Task: estimate the WC result for Lu₄CS₃ (I4/mmm).
Answer: theoretical energy band gap 0.00 eV

Q: What does HSE give for Mg₂CdHgSe₄ (Pm) (remark: without LO-TO splitting)?
A: The top zone-centre optical mode is 296 cm-1.

Task: estimate the HSE result for Sr₆SnPbNF (F4̄3m).
Answer: theoretical minimum direct energy gap 0.343 eV

Q: What does r²SCAN+rVV10 give for Mg2ZrTi (P4mm)?
A: The average DOS within approximately ±0.2 eV of the Fermi level is 0.573 states/eV per atom and the average vF is 3.592 10⁵ m/s.